* Hf4Ti2C2N3 (space group C2/m): PBEsol mean atomic volume 12.1 Å3/atom
* CuMgHgInS4 (space group #82): HSE06 mean atomic volume 22.9 Å3/atom